When Ni (Fm-3m) at ambient pressure is measured, the density is 8.8 g/cm³. When Ni (α, hcp, P63/mmc) at ambient pressure is measured, a = 2.495, c = 4.088 Å (298 K). We ran r2SCAN on hexagonal close-packed Ni (at 4.5 GPa) and found that its lattice constant a is 2.434 Å, its lattice constant c is 4.040 Å, its density is 9.405 g/cm³, its mean distance to the nearest neighbour is 2.434 Å and its mean distance from the Ni site to its 12 nearest neighbours is 2.447 Å.